First-principles data

Crystal & Case & Method & Remark & ΔE_des of the etch product [eV] \\
\hline
fluorinated w-ZnO(10-10) (11.9 F/nm²) & reaction Zn(CH3)* + F* → Zn vacancy + ZnF(CH3)(g) at a top Zn atom (originally bonded to 4 F and 1 O), 1.34 nm² slab cell & rev-vdW-DF2//r2SCAN+rVV10 & not checked against measurements; the surface is metastable, as it has a lower form & 1.49 \\
AlF3 in the amorphous phase & reaction Al(acac)2* + F* → Al vacancy + AlF(acac)2(g) at a top Al atom (originally bonded to 5 F), 1.39 nm² slab cell & ωB97M-V//r2SCAN+rVV10 & not checked against measurements; crowded by its periodic images; one site of one small amorphous model & 4.30 \\
NiCl2(10-14) & reaction Ni(OH)* + Cl* → Ni vacancy + NiCl(OH)(g) at a top Ni atom (originally bonded to 5 Cl), 1.44 nm² cell & rev-vdW-DF2//r2SCAN+rVV10 & not checked against measurements & 3.00 \\
fluorinated α-Al2O3(0001) with 15.3×10¹⁴ F/cm² & reaction Al(CH3)3* → Al vacancy + Al(CH3)3(g) at a top Al atom (originally bonded to 3 O and 3 F), 1.37 nm² slab cell & HSE06-D3(BJ)//r2SCAN+rVV10 & not checked against measurements & 0.76 \\
chlorinated monoclinic HfO2(-111) surface at a Cl coverage of 9.2 nm⁻² & reaction Hf(NH3)2* + 4 Cl* → Hf vacancy + HfCl4(NH3)2(g) at a top Hf atom (originally bonded to 4 O and 3 Cl), 1.31 nm² slab cell & r2SCAN+rVV10 & not checked against measurements; includes the strain of a crowded layer; may include a rearrangement of the surface & 1.90 \\
fluorinated monoclinic ZrO2(-111), with 18.0 F per nm² & reaction Zr(HCOO)3* + F* → Zr vacancy + ZrF(HCOO)3(g) at a top Zr atom (originally bonded to already come out onto the surface, 6.4 Å from its site, and has 6 F), in a rebuilt form of the surface, 1.33 nm² cell & ωB97M-V//r2SCAN+rVV10 & not checked against measurements; includes a rearrangement of the surface; the surface has many rebuilt forms, and lower ones may exist; the surface is metastable, as it has a lower form & 3.95 \\
GaF3(01-12) at its fivefold site & reaction Ga(NMe2)2* + F* → Ga vacancy + GaF(NMe2)2(g) at a top Ga atom (originally bonded to 5 F), 2.01 nm² cell & ωB97M-V//r2SCAN+rVV10 & not checked against measurements; a state may be metastable & 4.56 \\
fluorinated β-Ga2O3 (010) surface with an F coverage of 11.6 nm⁻² & reaction Ga(THF)* + 3 F* → Ga vacancy + GaF3(THF)(g) at a top Ga atom (originally bonded to 3 F and 2 O), 1.37 nm² slab cell & RPBE//r2SCAN+rVV10 & not checked against measurements; the surface is metastable, as it has a lower form & 1.98 \\